Simulation summary

| Compound | Space group | Case | Theory | Remark | Result |
|---|---|---|---|---|---|
| Ru(0001) surface with a monolayer of hydrogen adsorbed at fcc hollow sites | - | Ta atom (in C16H40N4Ta, which has no bond to the surface; bonded to 4 N) of reacted Ta(NtBu)(NEt2)3 (turned into C16H40N4Ta (with H from the slab, with no bond to the surface)), at a coverage of 0.63/nm² | r²SCAN on r²SCAN+rVV10 geometries | other products may be lower | Bader charge of Ta (ground state) 2.35 e |
| trigonal Ni<sub>2</sub>Al<sub>3</sub> | P-3m1 | vacancy-assisted Ta migration, replacing nickel, with a nickel-site vacancy as its partner | DFT-r2SCAN | - | Bader charge of Ta (at the transition state) -0.57 e; magnetic moment of Ta (at the transition state) 0 μB; relaxation volume (at the transition state) 12.7 Å³; shortest Ta-Al distance (at the transition state) 2.58 Å; shortest Ta-Ni distance (at the transition state) 2.60 Å |
| bare, distorted (100) surface of cubic TaN | - | surface Ta atom (bonded to 5 N, and to F of the adsorbate; 0.7 Å below the adsorbate-free surface's top heavy atom; one of 3 alike) beside intact adsorbed SiF4, at a coverage of 0.65/nm² | r²SCAN on r²SCAN+rVV10 geometries | the thin slab distorts; the surface is metastable, as it has a lower form; partly dissociated, with a bond stretched by over 18% | Bader charge of Ta (ground state) 1.94 e; Bader charge of Ta (with the core hole, counting its charge) 1.46 e; range of the initial-state Ta 4f7/2 shifts over the like atoms (highest less lowest) 0.15 eV |
| cubic Al<sub>3</sub>Sc (scandium trialuminide) | Pm-3m | Ta replacing Al at the coherent twin interface with (111) twin plane, twin and matrix are mirror images | r²SCAN (VASP) | - | Bader charge of Ta (on the site nearest the fault plane) -0.8 e; shortest Ta-Al distance (on the site nearest the fault plane) 2.790 Å; displacement of Ta off its site (on the site nearest the fault plane) 0.20 Å; Bader charge of Ta (far from the fault) -0.7 e; shortest Ta-Al distance (far from the fault) 2.818 Å; displacement of Ta off its site (far from the fault) 0.01 Å |